Calculated properties

crystal  symmetry  method  remark  highest optical phonon frequency at Γ [1/cm]
ordered Mg0.25Zn0.75O  I-42m  rigid-ion Morse (force field)  without LO-TO splitting  623
NbZrSiO6  P3m1  MACE-MPA-0 (machine-learned potential)  without LO-TO splitting  778
BiRuTi2O6  R3  SevenNet-l3i5 (machine-learned potential)  without LO-TO splitting  561
MoSeTe  P-6m2  PBE+D3(BJ)  without LO-TO splitting  337